Calculations on the dissociation of adsorbed SiH₂N(CH₃)₂ into adsorbed SiHN(CH₃)₂ and H on Mo(111) with rev-vdW-DF2 (remark: not checked against measurements) yield a reaction energy (each species adsorbed separately) of -0.18 eV. With r²SCAN+rVV10, we obtain for the reaction Hf(NMe2)4 → C8H23HfN4* + H* (by C-H scission; Hf(NMe2)4 = tetrakis(dimethylamido)hafnium) at a full inhibitor layer of 1,3-dimethylimidazol-2-ylidene (bound by IMe → C5H7N2* + ½ H2; 3.8 per nm²) on clean (0001) surface of ruthenium (A = 1.57 nm² per cell) (remark: not checked against measurements; a product has no bond to the surface, and might desorb) a reaction energy (from the separated reactants to the adsorbed products) of 0.51 eV.